Simulation summary

Calculations on monoclinic Sr4Sn2SbP3 (space group Cm, monoclinic) with LDA (remark: doubtful: it includes the strain energy of another functional's geometry) yield a mixing enthalpy with respect to Cmc21 Sr2SnSb2 and Cmc21 Sr2SnP2 of 12.29 meV/atom.